DFT results

Compound; Space group; System; Theory; Remark; Result; experiment
SrAg2Te2(11-20) surface; P-3m1; 9.3 Å thick layer; DFT (PBEsol); -; electron affinity (EA) 3.14 eV; -
Ga2Al5P4As3; R3m; N substituting for P (site 3 of 4), 1 in 16; DFT (PBEsol); -; substitutional energy 0.12 eV; -
InAlB2N4; Pmm2; neutral V_{Al}, pure-element reservoirs, 32-atom supercell; MACE-MPA-0+D3(BJ) (machine-learned potential); -; defect formation energy 4.15 eV; -
ZrNb4Mn5(101) surface; P4/mmm; 6.0 Å thick layer; HSE12s; -; "electronic density of states near the Fermi level (within about 0.2 eV) 0.655 states/eV per atom; spin polarization near the Fermi level -23.75 %; largest atomic spin magnetic moment 4.341 μ_B"; -
La5Bi4Sb; Immm; -; vdW-DF-C09; doubtful: it includes the strain energy of another functional's geometry; formation energy from the elements -1.08 eV/atom; -
HfMn4In; F-43m; neutral In_{Hf}, 24 atoms/cell; PBEsol+DMFT; -; "maximum long-time d-shell magnetic moment in the paramagnetic phase 1.186 μ_B; instantaneous d-shell moment (maximum over sites) 2.313 μ_B"; -
SnPtGe(110) surface; F-43m; 4.4 Å thick layer; WC; -; electron work function 4.49 eV; -
WPt3Ni; -; film, in (010) orientation,, about 14 Å thick, orientation given in the ordered crystal's axes, with gold in place of the outermost platinum; optB86b-vdW; -; electron work function 5.41 eV; -
Rb4IrO4; C2/m; neutral V_{Rb} (4-fold site), pure-element reservoirs, 36-atom supercell; DFT (LDA); doubtful: it includes the strain energy of another functional's geometry; defect formation energy 1.92 eV; -
zinc selenide(101) surface; P42/mnm; 10.4 Å thick layer; DFT (LDA); doubtful: it includes the strain energy of another functional's geometry; surface energy γ 0.57 J m-2; ZnSe (F-43m): surface energy = 0.6 J/m² ((110) face, fracture energy, fracture experiments)
silver iodide; P63mc; neutral V_{I} (site 1 of 2), supercell of 32 atoms, under iodine-rich conditions; r2SCAN+D3(BJ); -; defect formation energy 3.09 eV; -
germanium monoxide; -; As_{O} in a sheet, 12.5% As-doped; DFT (r2SCAN); doubtful; electron work function 4.92 eV; -